Formula & Space group & Theory & Result \\
\hline
Fe$_{6}$Mn$_{2}$Co & R$\bar{3}$ & PET-OMat-S (machine-learned potential) & VRH shear modulus G 83.38 GPa; polycrystalline Young's modulus (Hill) 214.1 GPa; largest normal-mode wavenumber at the simulation cell's Brillouin-zone center 291.0 1/cm; E$_{mix}$ (ref. Fe$_{2}$Co and Fe$_{2}$Mn, both P$\bar{3}$m1) 5.469 meV/atom; Poisson's ratio (Voigt–Reuss–Hill average) 0.284; polycrystalline longitudinal sound velocity 5.795 km/s \\
SrCa$_{2}$Mg$_{3}$O$_{6}$ & C2/m & rigid-ion Morse (force field) & VRH shear modulus G 62.73 GPa; polycrystalline Young's modulus (Hill) 160.2 GPa; largest normal-mode wavenumber at the simulation cell's Brillouin-zone center 614.1 1/cm; E$_{mix}$ (ref. SrCa$_{5}$O$_{6}$ and SrMg$_{5}$O$_{6}$, both C2/m) 46.66 meV/atom; Poisson's ratio (Voigt–Reuss–Hill average) 0.277; polycrystalline longitudinal sound velocity 7.307 km/s \\
Sr$_{2}$GaGeN & P2$_{1}$/m & PET-OMat-S (machine-learned potential) & VRH shear modulus G 31.87 GPa; polycrystalline Young's modulus (Hill) 78.23 GPa; Poisson's ratio (Voigt–Reuss–Hill average) 0.227; polycrystalline longitudinal sound velocity 4.429 km/s; speed of sound (shear waves, polycrystal) 2.631 km/s; Debye temperature from elastic wave velocities 301.0 K \\
Mg$_{5}$Rh$_{6}$Bi & Cmmm & PET-OMAD-S (machine-learned potential) & VRH shear modulus G 68.71 GPa; polycrystalline Young's modulus (Hill) 174.8 GPa; Poisson's ratio (Voigt–Reuss–Hill average) 0.272; polycrystalline longitudinal sound velocity 5.044 km/s; speed of sound (shear waves, polycrystal) 2.822 km/s; Debye temperature from elastic wave velocities 377.5 K \\
Co3Cu4Al & P3m1 & PET-OMat-S (machine-learned potential) & VRH shear modulus G 58.86 GPa; polycrystalline Young's modulus (Hill) 156.1 GPa; elastic modulus C$_{11}$ 232.7 GPa; elastic modulus C$_{12}$ 126.4 GPa; elastic modulus C$_{13}$ 90.84 GPa; elastic modulus C$_{33}$ 266.4 GPa \\
Heusler HfPd$_{2}$Sn & Fm$\bar{3}$m & MACE-MPA-0 (machine-learned potential) & VRH shear modulus G 40.81 GPa; polycrystalline Young's modulus (Hill) 112.0 GPa; elastic modulus C$_{11}$ 175.6 GPa; elastic modulus C$_{12}$ 131.6 GPa; elastic modulus C$_{44}$ 61.66 GPa; Poisson's ratio (Voigt–Reuss–Hill average) 0.372 \\
YZrSe3 & P21/m & PET-MAD-S 1.6 (machine-learned potential) & VRH shear modulus G 34.94 GPa; polycrystalline Young's modulus (Hill) 89.17 GPa; Poisson's ratio (Voigt–Reuss–Hill average) 0.276; polycrystalline longitudinal sound velocity 4.454 km/s; speed of sound (shear waves, polycrystal) 2.478 km/s; Debye temperature from elastic wave velocities 283.5 K \\
Cd$_{2}$TaNbO$_{7}$ & Cm & SevenNet-l3i5 (machine-learned potential) & VRH shear modulus G 25.78 GPa; polycrystalline Young's modulus (Hill) 70.96 GPa; largest normal-mode wavenumber at the simulation cell's Brillouin-zone center 871.0 1/cm; E$_{mix}$ (ref. Cd$_{2}$Nb$_{2}$O$_{7}$ and Cd$_{2}$Ta$_{2}$O$_{7}$, both C2/m) -0.549 meV/atom; Poisson's ratio (Voigt–Reuss–Hill average) 0.377; polycrystalline longitudinal sound velocity 4.767 km/s \\
CoRu$_{3}$Cu$_{3}$ & Imm2 & PET-OMat-S (machine-learned potential) & VRH shear modulus G 78.76 GPa; polycrystalline Young's modulus (Hill) 207.2 GPa; largest normal-mode wavenumber at the simulation cell's Brillouin-zone center 254.1 1/cm; Poisson's ratio (Voigt–Reuss–Hill average) 0.316; polycrystalline longitudinal sound velocity 5.322 km/s; speed of sound (shear waves, polycrystal) 2.763 km/s \\
BaSrZnSeO$_{6}$ & F$\bar{4}$3m & MACE-MPA-0 (machine-learned potential) & VRH shear modulus G 57.74 GPa; polycrystalline Young's modulus (Hill) 149.2 GPa; largest normal-mode wavenumber at the simulation cell's Brillouin-zone center 599.6 1/cm; Poisson's ratio (Voigt–Reuss–Hill average) 0.292; polycrystalline longitudinal sound velocity 5.703 km/s; speed of sound (shear waves, polycrystal) 3.091 km/s \\
CaFeC & P4/nmm & MACE-MPA-0 (machine-learned potential) & VRH shear modulus G 34.97 GPa; polycrystalline Young's modulus (Hill) 88.01 GPa; elastic modulus C$_{11}$ 179.9 GPa; elastic modulus C$_{12}$ 29.56 GPa; elastic modulus C$_{13}$ 24.56 GPa; elastic modulus C$_{33}$ 75.11 GPa \\
Rh3Pb & Fmmm & PET-MAD-S 1.6 (machine-learned potential) & VRH shear modulus G 65.26 GPa; polycrystalline Young's modulus (Hill) 175.5 GPa; Poisson's ratio (Voigt–Reuss–Hill average) 0.344; polycrystalline longitudinal sound velocity 4.497 km/s; speed of sound (shear waves, polycrystal) 2.191 km/s; Debye temperature from elastic wave velocities 292.3 K \\